Simulation summary

Formula; Symmetry; System; Method; Remark; ω_max(Γ) [cm^-1]
orthorhombic NbLu₃O₇; Cmcm, orthorhombic; same cell size and shape as La₃NbO₇; DFT (r2SCAN); without LO-TO splitting; 847
KIrTe2; P-3m1; -; optB88-vdW; without LO-TO splitting; 173
trigonal YCdCsF₆; P312, trigonal; same cell size and shape as RbCdYF₆; PET-MAD-S 1.6 (machine-learned potential); without LO-TO splitting; 466
SrCu2Se2; P-3m1; -; DFT-PBEsol; without LO-TO splitting; 190
Ba2VO4; I4/mmm; +3% biaxial strain in the (100) plane, other dimensions held; hybrid DFT (HSE06); without LO-TO splitting; 580
tetragonal Co₂NbB₂; I4/mmm, tetragonal; -; PET-OMat-S (machine-learned potential); without LO-TO splitting; 598
tetragonal OsLuSi₃; I4mm, tetragonal; same cell size and shape as LaOsSi₃; DFT (r2SCAN); without LO-TO splitting; 393
trigonal Ga₃N₂As; P3m1, trigonal; +1% (101̄0) biaxial strain; DFT (r2SCAN); without LO-TO splitting; 640